Simulation summary

rutile tin(IV) oxide, Al–Sb complex (Al(Sn)–Sb(Sn)), charge 0
functional: r²SCAN
remark: such values missed their lab check, which had only other elements
initial-state ΔBE(Sn 3d) vs. defect-free crystal (single atom at r = 4.7 Å from defect center): -0.09 eV
initial-state ΔBE(Sn 3d) vs. defect-free crystal (single atom at r = 4.9 Å from defect center): 0.25 eV